Calculated properties

crystal & symmetry & case & functional & remark & result \\
\hline
α-AlF3(01-12) with one extra AlF3 formula unit & - & reaction Al(N2H4)* + 3 F* → AlF3(N2H4)(g) at the added Al atom (originally bonded to 5 F), in-plane supercell area: 1.92 nm2 & rev-vdW-DF2//r2SCAN+rVV10 & not checked against measurements; a state may be metastable & desorption energy of the etch product 3.22 eV \\
beryllium and titanium co-doped zinc blende AlN, 4.17 at.% Be and 4.17 at.% Ti on the cation sublattice & - & zero external stress, random alloy modelled by one Al44Be2Ti2N48 SQS & DFT-LDA & not checked against measurements & energy relative to the wurtzite phase 54.4 meV per formula unit \\
monoclinic BiSbTe3 & P2/m & Ag(Bi) center, ordered phase of the alloy & r2SCAN+rVV10 & - & Bader charge of the Ag atom (defect charge -2) 0.13 e \\
manganese-doped SiGe (F-43m) with a dopant concentration of 7.3×10²⁰ atoms/cm³ (3.12% of the germanium replaced) & - & ordered alloy supercell, periodic charge-neutral doping, pristine r2SCAN lattice constants, SOC not included & TASK on r2SCAN geometries & not checked against measurements; its carriers are neither clearly free nor bound; the valence band edge is ill-defined & shift on doping of the lowest level into which the valence band edge splits (majority spin) -0.493 eV; spectral weight of the lowest level into which the valence band edge splits (majority spin) 40 %; shift on doping of the second-lowest level into which the valence band edge splits (majority spin) 0.580 eV; spectral weight of the second-lowest level into which the valence band edge splits (majority spin) 58 % \\
bare TiN(100) slab & - & one impact of a neutral 5 eV F atom, incident along the normal, aimed at a point 0.1 Å from the highest Ti atom, on a line that passes 0.10 Å from Ti 0.2 Å below the top and 0.10 Å from N 2.2 Å below the top, slab at 0 K & r2SCAN molecular dynamics & the total energy wasn't well conserved; one trajectory, not a mean & greatest recoil energy of any of the slab's Ti atoms 4.68 eV; greatest recoil energy of any of the slab's N atoms 0.56 eV \\
diamond-cubic Ge & Fd-3m & V(Ge)–In(Ge) complex, net spin moment: 1 μB for charge 0, 0 μB for charge -1 & HISS & it has rearranged away from the named sites; the spin is unsure; such barriers missed their lab check, and real ones can be far lower & Marcus capture barrier (hole capture at charge -1) 0.47 eV \\
lone W adatom on the Au-alloyed Ru(0001) surface, with Au in 25% of top-layer sites & - & - & transition-state theory on r2SCAN+rVV10 & not checked against measurements; the slab's magnetism may be an artefact; the added element's arrangement is assumed & rate per path of hopping in the easiest direction (25 °C) 4.4e-25 s⁻¹; rate per path of hopping in the easiest direction (100 °C) 1.1e-17 s⁻¹; rate per path of hopping in the easiest direction (250 °C) 2.8e-09 s⁻¹; rate per path of hopping in the easiest direction (400 °C) 0.00013 s⁻¹ \\
wurtzite AlN & P63mc & Mo on Al's site, charge -1, spin 2, about C1 symmetry, nucleus: Al with 4 N at 1.86 to 1.91 Å, 3.17 Å from the atom with the most spin & HSE06 hybrid DFT & the isotropic part lacks core polarization & principal ²⁷Al hyperfine value (smallest in size) 5.84 MHz; principal ²⁷Al hyperfine value (middle in size) 6.25 MHz; principal ²⁷Al hyperfine value (largest in size) 7.57 MHz \\
the reaction Mo(CH2CHCH2)Cp(CO)2* → Mo(CH2CHCH)Cp(CO)2* + H* on Mo(110) precovered with 11.4 O per nm² & - & 1.75 nm² cell & harmonic transition-state theory on rev-vdW-DF2 & this method missed its lab check on clean surfaces' barriers; the layer has a lower arrangement that the search missed; the layer rearranges into a higher form than its reference, and a lower one may exist; may be too fast, as any rise to the separated fragments isn't counted & log10 of the reaction probability per collision from the gas (300 °C, if the layer doesn't block it) 0.0 \\
reaction Si3H8* → SiH3SiH2* + SiH3* on Si-terminated NiSi2(111) whose surface already holds 7.8 CO per nm² & - & periodic surface cell of 1.15 square nanometres & rev-vdW-DF2 & this method missed its lab check on clean surfaces' barriers; the surface itself rearranges; the layer rearranges into a lower form than its reference; an adsorbed state may be short-lived; the layer has a lower arrangement that the search missed; counts from the reactant's rearranged layer; the top may be too high, as its layer is in a higher form than the reactant's; the layer is metastable; only an estimate, as no saddle converged & activation barrier from the adsorbed reactant 1.54 eV \\
XeF2 adsorbed on hydroxylated bixbyite In2O3(111), with 3.4 bridging OH per nm² & - & coverage 0.56 per nm², intact & HSE06-D3//r2SCAN+rVV10 & not checked against measurements; at best metastable, as a reacted form is lower in r2SCAN+rVV10 & adsorption energy (negative if bound) -0.67 eV \\
Al2O3/4H-SiC(0001) & - & O atom (bonded to 1 C at 1.44 Å and 1 Al at 1.74 Å with an angle of 139°; 2.5 Å from the defect's centre; 0.5 Å into the amorphous Al2O3 from the interface at the C face (000-1) of 4H-SiC) at an O vacancy (charge -2; 1.8 Å into the amorphous Al2O3 from the interface at the C face (000-1) of 4H-SiC) in a stack & PBEsol ΔSCF on HSE06 geometries & atoms' shifts narrowly missed their lab check; one small model of the interface & core-level O 1s binding-energy shift (relative to the same atom without the defect) -0.71 eV; initial-state part of the O 1s shift (relative to the same atom without the defect) -0.61 eV; final-state (screening) part of the O 1s shift (relative to the same atom without the defect) -0.10 eV \\
Ga2O3 in the amorphous phase & - & O atom (bonded to 3 Ga; 3.53 Å from the defect) at interstitial H (charge +1; as a hydroxyl; nearest metals Ga at 2.4 Å, Ga at 2.7 Å, Ga at 3.1 Å, Ga at 3.3 Å and Ga at 3.3 Å) & r2SCAN meta-GGA & such values missed their lab check; a learned potential made the glass & quadrupole coupling C_Q of ¹⁷O 6.43 MHz; field-gradient asymmetry η 0.25 \\
zinc-blende InP & - & P(In)–P(In) complex, charge +1, spin 1/2, about C1 symmetry, nucleus: P with 1 P at 2.23 Å and 3 In at 2.59 to 2.64 Å, 4.1 Å from the atom with the most spin & HSE06 hybrid DFT & this charge is never the stable one; the isotropic part lacks core polarization & principal ³¹P hyperfine value (smallest in size) 64.5 MHz; principal ³¹P hyperfine value (middle in size) 69.3 MHz; principal ³¹P hyperfine value (largest in size) 127 MHz \\
bare wurtzite ZnO(10-10) & - & etch step CF3I(g) → CF3 (on 1 O) + I (on 2 Zn) (CF3I breaking its C-I bond), 1.34 nm² cell & r2SCAN+rVV10 & not checked against measurements & activation barrier (from the adsorbed state) 1.55 eV; transition-state energy (relative to the separated reactants) 0.63 eV; reverse barrier 3.72 eV \\
InGaZnO4 (R3m) with Te on 11.1% of the In sites (1.4×10²¹ cm⁻³) & - & crystal with Ga and Zn in separate layers, periodic array of neutral dopants, at the undoped r2SCAN lattice, site symmetry m, no spin-orbit coupling & r2SCAN meta-GGA & not checked against measurements; another form is close in energy, and other methods may prefer it & dopant scattering potential for electrons (rms matrix element times cell volume, between states 0.73 Å⁻¹ apart and 1.51 eV from the band edge) 110 eV Å³ \\
hydroxylated α-cristobalite SiO2(101) (single silanols, 4.9 OH/nm²) & - & band of the rock of CH3 bonded to Hf (the higher in wavenumber of 2 such; one mode per cell) at the reacting site after the step O-H* + HfCp2Me2 → O-Hf(C5H5)2Me* + CH4, slab model with a cell area of 1.6 nm² & rev-vdW-DF2 & not checked against measurements; the product may have lower forms & infrared intensity (per cell, field normal to the surface) 0.1 km/mol \\
pristine monoclinic ZrO2(001) & - & etch step Cl2(g) → Cl (on 1 O and 2 Zr) + Cl (on 1 Zr) (Cl2 breaking its Cl-Cl bond), lateral cell size: 1.07 nm² & HSE06-D3(BJ)//r2SCAN+rVV10 & the surface is metastable, as it has a lower form & theoretical gap of the thin slab with its surface states (before the step) 5.05 eV; highest occupied level of the slab (before the step, relative to vacuum) -8.05 eV; lowest unoccupied level of the slab (before the step, relative to vacuum) -3.00 eV \\
single Ni atom adsorbed on Al(111) at a biaxial strain of −1.5% & - & - & transition-state theory on RPBE with r2SCAN+rVV10's prefactor & not checked against measurements; only a scale, as the barrier is under 3 kT & rate per path of hopping in the easiest direction (25 °C) 4e+11 s⁻¹; rate per path of hopping in the easiest direction (100 °C) 5.9e+11 s⁻¹; rate per path of hopping in the easiest direction (250 °C) 9.2e+11 s⁻¹; rate per path of hopping in the easiest direction (400 °C) 1.2e+12 s⁻¹ \\
an extra Co atom in hydrogenated amorphous carbon (a-C:H) with 36% H & - & charge 0, mean over cells' lowest sites & r2SCAN meta-GGA & the glass is a bond-switching model; charge or spin leaves the guest in some cells & Bader charge of Co 0.73 e; net spin moment 1 μB \\
diffusion of the pair of substitutional S and a vacancy on Si sites along the Σ3 (112)[1-10] symmetric tilt grain boundary in fluorite CoSi2 & - & - & RPBE & not checked against measurements & migration barrier (along [1-10]) 1.44 eV; migration barrier (along [11-1]) 2.19 eV; migration barrier in the easiest direction minus the bulk's -0.29 eV; migration barrier in the easiest direction minus the bulk's, plus the segregation energy -1.15 eV \\
La2Si2O7 glass & - & reaction La-O + H2S → La-SH + H-O of one molecule with one La-O bond, one 2.64 Å bond screened for low saddle-point and product energies, nearest neighbours 9 O for the attacked La and 3 La for the leaving O, whose remaining bonds lie 95° and 138° from this one & rev-vdW-DF2 on r2SCAN+rVV10 geometries & barely checked against measurements; a learned potential made the glass; other bonds change too; probably about 0.2 eV too low, to judge by coupled cluster on molecules; the search is unsure in glasses with a metal; the attacked bond doesn't fully break & transition-state energy (relative to the free gas and the empty glass) -0.36 eV; activation barrier (from the molecule's lowest state beside the bond) 0.17 eV \\
reaction VCl4(g) + SiH4(g) → V(SiH3)Cl3(g) + HCl(g) & - & - & CCSD(T)//ωB97X-D3(BJ) & not checked against measurements; its basis overbinds saddles with such heavy atoms, so the barrier is probably too low & activation enthalpy at 298 K (from separated reactants, doublet path) 158.6 kJ/mol \\
the aqueous cleavage of the Hf-O bond of Hf(OSiH3)2(OH)-OSiH3 (a cluster model of a silicate of Hf) by OH⁻ & - & 3 further explicit waters, etchant at 1 mol/L, hydrolysis & ωB97M-V/SMD//B3LYP-D4 & this method missed its lab check; the metal has fewer neighbors than in many solids, so may react far more easily than its film; the metal may hold too few waters; ωB97M-V's barriers on metals are below measured ones; forms with a further bridge, which can be much lower, were left out & gas-phase electronic part of the Gibbs energy barrier at 25 °C 85.1 kJ/mol; continuum solvation part of the Gibbs energy barrier at 25 °C -21.7 kJ/mol; zero-point part of the Gibbs energy barrier at 25 °C -4.4 kJ/mol; thermal enthalpy part of the Gibbs energy barrier at 25 °C -1.7 kJ/mol; entropic (-TΔS) part of the Gibbs energy barrier at 25 °C 3.9 kJ/mol \\
In-Ga-O in the amorphous phase (In:Ga at. ratio 1:2) & - & O atom (bonded to 1 In and 3 Ga; 3.92 Å from the defect) at an O vacancy (charge +2; the missing O was bonded to 1 In and 2 Ga; nearest metals Ga at 1.7 Å, Ga at 2.0 Å, In at 2.5 Å, Ga at 3.0 Å and Ga at 3.0 Å) & r2SCAN meta-GGA & not checked against measurements; a learned potential made the glass; without the cell's charged background, about 0.2 eV higher per unit of positive charge; with the core hole its sign may differ & initial-state O 1s binding-energy shift (relative to its element's mean in the defect-free film) 0.39 eV; initial-state O 1s binding-energy shift (relative to the same atom without the defect) 0.10 eV \\
In-Zn-O in the amorphous phase (In:Zn at. ratio 1:1) & - & Zn atom (neighbours O at 1.98, 1.99 and 2.08 Å; H at 1.62 Å; nearest metal Zn at 2.73 Å; 1.62 Å from the defect) at an O vacancy holding two H (charge 0; as two H on metals; the missing O was bonded to 2 In and 2 Zn; nearest metals Zn at 2.0 Å, In at 2.1 Å, Zn at 2.5 Å, In at 2.7 Å and In at 3.4 Å) & r2SCAN meta-GGA & not checked against measurements; a learned potential made the glass; the structure isn't a minimum in HSE06; with the core hole its sign may differ & initial-state Zn 1s binding-energy shift (relative to its element's mean in the defect-free film) 0.51 eV; initial-state Zn 1s binding-energy shift (relative to the same atom without the defect) 0.49 eV \\
tetragonal PbTiO3 & P4mm & Be(Ti) center, Δμ_i = 0 for all elements, relative to the elemental phases & r2SCAN with HSE06 band edges & not checked against measurements & formation energy with Fermi level in mid gap 4.07 eV; most stable charge with Fermi level in mid gap -2 e \\
Si• with Ge, O and Si back bonds near the interface of HfO2/SiO2 on Si0.5Ge0.5(001) coherently strained to Si & - & 0.7 Å into the Si0.5Ge0.5 from interface 1, the upper (001) face of Si0.5Ge0.5 against SiO2, total charge 0, reaction: among the atoms of Si• + H2S, a step that breaks Ge-Si, Hf-S and S-H and forms Si-H and Si-S & r2SCAN+rVV10 & one path at one site in one model; not checked against measurements & energy of the initial state relative to the neutral dangling bond alone and H2S in the gas -1.33 eV; energy of the final state relative to the neutral dangling bond alone and H2S in the gas -1.27 eV \\
TS for the homogeneous vapor-phase exchange of ligands that converts WH2F4 and AlH3 into WH3F3 and AlH2F & - & singlet PES & ωB97X-D3(BJ) & - & Al-F distance (forming bond) 1.78 Å; Al-F Mayer bond order (forming bond) 0.68 \\
interstitial H in amorphous Ga-Zn oxide (Ga:Zn = 1:5) & - & 150-atom sample no. 2 & DD-PBE0 & a learned potential made the glass; not checked against measurements & transition level below conduction band (+1/-1, between each charge's most stable site, counting only the hydride at -1) -0.08 eV; transition level below conduction band (+1/-1, between each charge's most stable site) -0.08 eV \\
SiH2(NHtBu)2 adsorbed on bare bixbyite Y2O3(111) & - & coverage 0.52 per nm², intact & RPBE-D3//r2SCAN+rVV10 & not checked against measurements & adsorption energy (negative if bound) -2.05 eV \\
cubic AlSb & F-43m & antimony recoil atom, 144-atom simulation box at 0 K, one trajectory at recoil energy 17.2 eV, 4 bonded Al neighbours, knock-on along [-0.2 -1 -0.57] at 29° to the direction towards one of them, Al atom 2.3 Å forward along the recoil axis and 1.3 Å off it & r2SCAN molecular dynamics & - & kinetic energy of the struck atom (at 75.99 fs) 2.62 eV; kinetic energy of the struck atom (at 117.63 fs) 1.21 eV; kinetic energy of the struck atom (at 171.2 fs) 0.29 eV; kinetic energy of the struck atom (at 258.86 fs) 0.31 eV; kinetic energy of the struck atom (at 385.47 fs) 0.73 eV; kinetic energy of the struck atom (at 577.49 fs) 1.04 eV \\